Simulation summary

gas-phase reaction YCl3(OH2) → YCl3 + H2O by a collision-limit estimate on ωB97M-V//PBE0-D3(BJ) (remark: not checked against measurements) -> upper bound on log10(k∞/s⁻¹) at 200 °C 3.6, upper bound on log10(k∞/s⁻¹) at 300 °C 5.8, upper bound on log10(k∞/s⁻¹) at 400 °C 7.3
gas-phase reaction B(NMe2)2(OH) → B(NMe2)(OH) + NMe2 by a collision-limit estimate on r²SCAN-D4//PBE0-D3(BJ) (remark: not checked against measurements) -> upper bound on log10(k∞/s⁻¹) at 200 °C -26.1, upper bound on log10(k∞/s⁻¹) at 300 °C -18.1, upper bound on log10(k∞/s⁻¹) at 400 °C -12.5
gas-phase reaction RhCp(C2H4)(CO) → RhCp(CO) + C2H4 by a collision-limit estimate on ωB97M(2)//PBE0-D3(BJ) (remark: not checked against measurements; a ground state's spin is unsure) -> upper bound on log10(k∞/s⁻¹) at 200 °C -4.8, upper bound on log10(k∞/s⁻¹) at 300 °C -0.7, upper bound on log10(k∞/s⁻¹) at 400 °C 2.2
the gas-phase reaction YCl3(NMe3) → YCl3 + NMe3 by a collision-limit estimate on ωB97M(2)//PBE0-D3(BJ) (remark: not checked against measurements) -> upper bound on log10(k∞/s⁻¹) at 200 °C -0.4, upper bound on log10(k∞/s⁻¹) at 300 °C 2.9, upper bound on log10(k∞/s⁻¹) at 400 °C 5.2
gas-phase reaction [PbMe2]2 → 2 PbMe2 by a collision-limit estimate on r²SCAN-D4//PBE0-D3(BJ) (remark: not checked against measurements) -> upper bound on log10(k∞/s⁻¹) at 200 °C 10.5, upper bound on log10(k∞/s⁻¹) at 300 °C 11.8, upper bound on log10(k∞/s⁻¹) at 400 °C 12.7
gas-phase reaction [Be(NEtMe)2]2 → 2 Be(NEtMe)2 by a collision-limit estimate on PBE0-D3(BJ) (remark: not checked against measurements) -> upper bound on log10(k∞/s⁻¹) at 200 °C -3.4, upper bound on log10(k∞/s⁻¹) at 300 °C 0.9, upper bound on log10(k∞/s⁻¹) at 400 °C 3.9
gas-phase reaction ReCp(vtms)(CO)2 → ReCp(CO)2 + SiMe3(vinyl), vtms: vinyltrimethylsilane by a collision-limit estimate on ωB97M(2)//PBE0-D3(BJ) (remark: not checked against measurements) -> upper bound on log10(k∞/s⁻¹) at 200 °C -6.2, upper bound on log10(k∞/s⁻¹) at 300 °C -1.6, upper bound on log10(k∞/s⁻¹) at 400 °C 1.7
gas-phase reaction ZnCpMe → ZnMe + Cp by a collision-limit estimate on PBE0-D3(BJ) (remark: not checked against measurements) -> upper bound on log10(k∞/s⁻¹) at 200 °C -12.5, upper bound on log10(k∞/s⁻¹) at 300 °C -6.9, upper bound on log10(k∞/s⁻¹) at 400 °C -2.9